hexagonal CaNi₃Zn₂ (P6/mmm, No. 191)
functional: r²SCAN
V/N: 14.5 Å³/atom

cubic Ni₆In₂N (Fm-3m, No. 225)
functional: GGA-PBEsol
V/N: 11.7 Å³/atom

trigonal ZrTi₃O₂S₂ (P3m1, No. 156)
functional: GGA-PBEsol
V/N: 12.4 Å³/atom

tetragonal MgSnO₂ (I4mm, No. 107)
functional: r²SCAN
V/N: 17.0 Å³/atom